First-principles data

| crystal | space group | case | theory | formation enthalpy [eV] |
|---|---|---|---|---|
| Zr3Co8Ni | Cm | neutral Co vacancy (site 2 of 4), 36-atom cell, from the pure elements | MACE-MPA-0 (machine-learned potential) | 1.91 |